Compound  Space group  Method  Real relative permittivity (n² − k²) at 633 nm  Imaginary part of the dielectric function at 633 nm
rubidium molybdenum sulfide Rb₂Mo₉S₁₁  R3̄c  r²SCAN  11  6.4
lanthanum yttrium arsenide La₂YAs₃  I4/mmm  r2SCAN+rVV10  8.5  8.9
Sr2CuGa3Sn4  P-4m2  r²SCAN  0.96  30
Ti₄Ru₅Zn intermetallic  P4/mmm  r²SCAN  23  31
ScPdZn intermetallic  I4mm  r²SCAN  5.6  16
Ti₃Nb intermetallic  P6₃/mmc  r²SCAN  -0.68  29
Ba₂MgAg₄Zn₃ intermetallic  P4̄m2  r²SCAN  -14  15
Sr2Rh4CuSn3  P-4m2  r²SCAN  -3.2  17